Simulation summary

Q: What does RPBE give for CaZn5 [P6/mmm] (remark: relaxed again to a volume 10% larger than its try's)?
A: The ΔE_Cl* − ΔE_OH* from RPBE is -0.69 eV.

Task: estimate the RPBE result for ZrCu4Ag [F-43m].
Answer: ΔE_Cl* − ΔE_OH* from RPBE -0.539 eV

Q: What does RPBE give for AcAu4Zn6 [P-6m2]?
A: The ΔE_Cl* − ΔE_OH* from RPBE is -0.631 eV.